Calculated properties

Compound	Symmetry	System	Method	Remark	Result	observed
NbW2Mo	F-43m	(110) surface, 6.7 Å film	HSE06	doubtful: it includes the strain energy of another functional's geometry	E_surf 3.50 J m⁻²	-
La4SbN2	P21/m	neutral La vacancy (16-fold site), 28-atom cell, from the pure elements	r2SCAN+SOC	doubtful: it includes the strain energy of another functional's geometry	ΔEf 1.97 eV	-
orthorhombic PtV11	Immm, No. 71	-	PET-OMAD-S (machine-learned potential)	-	minimum optical phonon frequency ω_min at the Γ point (imaginary modes negative) 128.3 cm^-1	-
trigonal TaHf3Se8	P-3m1, No. 164	neutral Ta self-interstitial, vs. pure elements, 36 atoms/cell	HSE06+D3(BJ)	doubtful: it includes the strain energy of another functional's geometry	ΔEf 1.13 eV	-
orthorhombic Ga3Zn4CuLa2	C222, No. 21	Li-for-Zn substitution (site 3 of 3), 1/12 substitution	r2SCAN+D3(BJ)-ATM	-	substitutional energy 0.56 eV	-
tetragonal CaSrGe	P4/nmm, No. 129	(100) slab, d_slab = 17.1 Å	TASK	-	CBM depth below vacuum 1.32 eV	-
triclinic Sn4Ge4Se7S	P1, No. 1	-	optB88-vdW	doubtful: it includes the strain energy of another functional's geometry	E_mix (ref. SnGeS2 and SnGeSe2, both P21/c) 2.548 meV/atom	-
B20 NiSi	P213	-	PBEsol	-	near-Fermi-level density of states (DOS, window half-width ≈ 0.4 eV) 0.351 states/eV per atom	-
CrZnSF5	P1	Al substituting for Zn (4-fold site), 1 in 4	r²SCAN	-	unit cell dimension a 6.132 Å; unit cell dimension b 6.853 Å; unit-cell parameter c 7.049 Å; average distance from the dopant site to its 4 nearest neighbors 1.787 Å; change in cell volume per atom -0.775 %	-
monoclinic InAgSe2O8	C2/m, No. 12	neutral O monovacancy (site 1 of 3), periodic cell with 36 atoms	HSE06	-	calculated widest gap in the density of states around EF 3.154 eV; calculated ε(lowest unoccupied) − ε(highest occupied) 3.154 eV	-
monoclinic Sn2Ge3STe4	Cm, No. 8	Bi-for-Ge substitution (6-fold site), 1/9 substitution	PBEsol	-	substitutional energy 0.20 eV	-
rhombohedral Al5Ga2P4As3	R3m, No. 160	-	DD-r2SCANH	-	calculated widest gap in the density of states around EF 2.055 eV; calculated ε(lowest unoccupied) − ε(highest occupied) 2.055 eV	-
monoclinic Al5Ga3As8	Pm, No. 6	neutral As monovacancy (site 3 of 8), vs. pure elements, 32 atoms/cell	PBEsol	-	ΔEf 3.72 eV	-
orthorhombic PdK2F3Br	Amm2, No. 38	-	PBEsol	-	B0 22 GPa	-
tetragonal Cu4MgCa2	I4/mcm, No. 140	-	HSE06	doubtful: it includes the strain energy of another functional's geometry	ΔHf -0.04 eV per atom	-
orthorhombic AuCa5Si2	Fmmm, No. 69	Hf-for-Ca substitution (site 2 of 3), 1/20 substitution	MS-B86bl	doubtful: it includes the strain energy of another functional's geometry	substitutional energy 0.91 eV	-
natrochalcite-type NaH3Co2Mo2O10	-	Ga-for-Co substitution, 1/4 substitution	optPBE-vdW	doubtful: it includes the strain energy of another functional's geometry	substitutional energy -1.85 eV	-
monoclinic Ga3Cu4ScO8	P2/m, No. 10	Si-for-Ga substitution (site 3 of 3), 1/6 substitution	PBEsol	-	calculated widest gap in the density of states around EF 0.774 eV; calculated ε(lowest unoccupied) − ε(highest occupied) 0.000 eV	-
orthorhombic GaAl3P3Sb	Amm2, No. 38	-	HSE06	-	atomic volume 22.5 Å^3/atom	-
SrMg2In6	Immm	-	MACE-MPA-0 (machine-learned potential)	-	ΔHf -0.15 eV per atom	-
MgZnSe2	Pmc21	P substituting for Se (site 2 of 2), 1 in 16	HSE06	-	calculated widest gap in the density of states around EF 1.689 eV; calculated ε(lowest unoccupied) − ε(highest occupied) 0.997 eV; total magnetization of the cell 1 Bohr magnetons; maximum local spin moment 0.402 Bohr magnetons	-
trigonal HgScRbBr6	P312, No. 149	(11-20) slab, d_slab = 3.5 Å	HSE06	-	calculated direct band gap 4.332 eV	-
rhombohedral Tl2LaRbBr6	R3, No. 146	Cs-for-Rb substitution, 1/4 substitution	LDA	-	substitutional energy -0.11 eV	-
HfNbTe4	P-3m1	-	rev-vdW-DF2	-	near-Fermi-level density of states (DOS, window half-width ≈ 0.4 eV) 0.462 states/eV per atom	-
rhombohedral Pb3MgS4	R-3m, No. 166	(10-10) slab, d_slab = 3.5 Å	r²SCAN	-	CBM depth below vacuum 4.02 eV	-
monoclinic Mo2Ta4Zr2SiGe3	C2, No. 5	-	r²SCAN	-	mass density 10.98 g/cm^3; mean nearest-neighbour (NN) spacing 2.637 Å; unit cell dimension a 8.839 Å; unit cell dimension b 8.794 Å; unit-cell parameter c 5.228 Å; conventional unit cell angle β 90.05 degrees	-
cubic CdO	Fm-3m, No. 225	(001) slab, d_slab = 7.1 Å	SOGGA	-	E_surf 0.70 J m⁻²	CdO (Fm-3m): mean surface energy 0.5 J/m² (rough surface enthalpy from heat of dissolution of powder, heat of solution calorimetry)
triclinic Ir4Mo11Ta	P1, No. 1	intermediate defect pair	r²SCAN	-	near-Fermi-level density of states (DOS, window half-width ≈ 0.4 eV) 0.966 states/eV per atom; pair interaction energy E_int (negative values indicate attraction) -0.001 eV	-
monoclinic GaAgTe2	P21/c, No. 14	(010) slab, d_slab = 8.2 Å	SOGGA	-	CBM depth below vacuum 3.89 eV	-
orthorhombic Zn3MgSi2O8	Imm2, No. 44	neutral Zn monovacancy (4-fold site), periodic cell with 28 atoms	HSE06	-	calculated widest gap in the density of states around EF 3.282 eV; calculated ε(lowest unoccupied) − ε(highest occupied) 0.174 eV; total magnetization of the cell 2 Bohr magnetons; maximum local spin moment 0.369 Bohr magnetons	-
rhombohedral RuSr3NaO6	R-3c, No. 167	neutral Na monovacancy, periodic cell with 44 atoms	r²SCAN	not the ground state	maximum local spin moment 1.723 Bohr magnetons	-
B2 AlIr	-	Pd-for-Al substitution, 1/16 substitution	r²SCAN	-	unit cell dimension a 3.000 Å; average distance from the dopant site to its 8 nearest neighbors 2.666 Å; change in cell volume per atom 0.681 %	-